{"compound": "LaNiGe2", "space_group": "Cmcm", "system": "(001) surface, 6.3 Å film", "method": "PBEsol", "surface formation energy [J m⁻²]": 1.3}
{"compound": "LaO6SrTi2", "space_group": "#121", "system": "neutral La on the Ti site (La(Ti)), 40 atoms per supercell", "method": "AM05", "density of states N(E) averaged over approximately EF ± 0.4 eV [states/eV per atom]": 0.232}
{"compound": "(010)-oriented arsenopyrite-type IrN2 surface", "system": "t_film = 7.3 Å", "method": "r2SCAN", "surface formation energy [J m⁻²]": 2.5}
{"compound": "(11-20)-oriented Co2Ga4IrNi surface", "space_group": "#166", "system": "t_film = 6.2 Å", "method": "r2SCAN", "magnetic moment [μB per atom]": 0.3}